When Li<sub>2</sub>Fe(SO<sub>4</sub>)<sub>2</sub> (P2<sub>1</sub>/c) (T = 300 K) is calculated with r2SCAN+U, the 50% quantile of the κ<sub>L</sub>-weighted phonon frequency distribution for a 100 nm grain size is 68 cm-1 and the 90% quantile of the κ<sub>L</sub>-weighted phonon frequency distribution for a 100 nm grain size is 175 cm-1.